crystal, symmetry, theory, n-type doping limit below the CBM [eV], E_pin(p-type) − E_VBM [eV], "max(n-type doping limit below CBM, p-type doping limit above VBM) [eV]"
orthorhombic BeB2C2, Pmmn, "the study of doping limits (r2SCAN, against HSE06's band edges)", -1.49, 0.43, 0.43